DFT results

Calculations on a (0001)-oriented trigonal Sc₉Al₃O₂ surface [P3̄m1, #164] with r2SCAN+rVV10 yield a surface energy of 1.50 J/m2.